Compound & Space group & Method & Result \\
\hline
NbNiIn & I4mm, tetragonal & r2SCAN meta-GGA & indium 5p occupation number per atom 2.3; indium 5p band centre (filled states only, Fermi level at zero) -3.59 eV \\
SrLaY2Co & P4/mmm, tetragonal & r2SCAN meta-GGA & lanthanum 5d occupation number per atom 2.7; lanthanum 5d band centre (filled states only, Fermi level at zero) -1.44 eV; lanthanum 4f occupation number per atom 0.2; lanthanum 4f band centre (filled states only, Fermi level at zero) -1.14 eV; yttrium 4d occupation number per atom 1.9; yttrium 4d band centre (filled states only, Fermi level at zero) -1.31 eV \\
YNi5Ge3 & Pnma & r2SCAN meta-GGA & germanium 4p occupation number per atom 3.1; germanium 4p band centre (filled states only, Fermi level at zero) -4.02 eV \\
ScRh6Al5 & Cmmm & r2SCAN meta-GGA & scandium 3d occupation number per atom 1.8; scandium 3d band centre (filled states only, Fermi level at zero) -3.49 eV; rhodium 4d occupation number per atom 8.5; rhodium 4d band centre (filled states only, Fermi level at zero) -3.44 eV; aluminum 3p occupation number per atom 2.1; aluminum 3p band centre (filled states only, Fermi level at zero) -4.51 eV \\
Sr2NiPt3Ge4 & P-4m2, tetragonal & r2SCAN meta-GGA & germanium 4p occupation number per atom 3.0; germanium 4p band centre (filled states only, Fermi level at zero) -3.52 eV \\
Ta3V3Rh2 & Pmm2, orthorhombic & r2SCAN meta-GGA & tantalum 5d occupation number per atom 4.1; tantalum 5d band centre (filled states only, Fermi level at zero) -2.53 eV; vanadium 3d occupation number per atom 3.9; vanadium 3d band centre (filled states only, Fermi level at zero) -1.70 eV; rhodium 4d occupation number per atom 8.1; rhodium 4d band centre (filled states only, Fermi level at zero) -3.56 eV \\
RbCuNb3Cl9 & P-1 & r2SCAN meta-GGA & chlorine 3p occupation number per atom 5.4; mean energy of the filled chlorine 3p states measured from the valence band edge -4.49 eV \\
CaPtP & Pmc2_1, orthorhombic & r2SCAN meta-GGA & platinum 5d occupation number per atom 9.0; platinum 5d band centre (filled states only, Fermi level at zero) -4.17 eV; phosphorus 3p occupation number per atom 4.2; phosphorus 3p band centre (filled states only, Fermi level at zero) -4.01 eV \\
C14H13CuN3OS & P-1, triclinic & r2SCAN+rVV10 & carbon 2p occupation number per atom 2.7; mean energy of the filled carbon 2p states measured from the valence band edge -5.40 eV; oxygen 2p occupation number per atom 4.7; mean energy of the filled oxygen 2p states measured from the valence band edge -4.29 eV; sulfur 3p occupation number per atom 4.3; mean energy of the filled sulfur 3p states measured from the valence band edge -2.45 eV \\
C4H8ClF2NO2 & P2_1/c, monoclinic & r2SCAN+rVV10 & nitrogen 2p occupation number per atom 3.9; mean energy of the filled nitrogen 2p states measured from the valence band edge -7.08 eV; chlorine 3p occupation number per atom 5.7; mean energy of the filled chlorine 3p states measured from the valence band edge -0.26 eV; fluorine 2p occupation number per atom 5.3; mean energy of the filled fluorine 2p states measured from the valence band edge -5.17 eV \\
GaSe2 & P-1, triclinic & r2SCAN+rVV10 & gallium 4s occupation number per atom 1.0; mean energy of the filled gallium 4s states measured from the valence band edge -7.75 eV; gallium 4p occupation number per atom 1.7; selenium 4p occupation number per atom 4.3; mean energy of the filled selenium 4p states measured from the valence band edge -3.31 eV \\
Ca3Pt4Ge4 & Immm, orthorhombic & r2SCAN meta-GGA & platinum 5d occupation number per atom 9.1; platinum 5d band centre (filled states only, Fermi level at zero) -3.71 eV; germanium 4s occupation number per atom 1.5; germanium 4s band centre (filled states only, Fermi level at zero) -9.15 eV; germanium 4p occupation number per atom 3.2; germanium 4p band centre (filled states only, Fermi level at zero) -3.50 eV \\